{"formula": "Si(100)-(2×1), with one NH2 and one H on each dimer, and every NH2 on the same side of the row versus amorphous SiO2 with 4.1 OH per nm²", "case": "initial uptake of bis(cyclopentadienyl)ruthenium with no inhibitor, precursor pressure at the surface 10 Pa", "xc": "transition-state theory on optB88-vdW//r2SCAN+rVV10 (no better than guessing on published processes)", "remark": "r2SCAN+rVV10 missed its lab check on sticking probabilities; first steps on ideal surfaces, not a film's selectivity; one patch of a glass that a learned potential made; the slab has a lower form; this approach missed its lab check on selectivity; uptake on nitrided Si may be too high", "log10 of the uptake rate on nitrided Si over that on SiO2 at 150 °C": -4.9, "log10 of the uptake rate on nitrided Si over that on SiO2 at 250 °C": -4.6, "log10 of the uptake rate on nitrided Si over that on SiO2 at 350 °C": -4.4}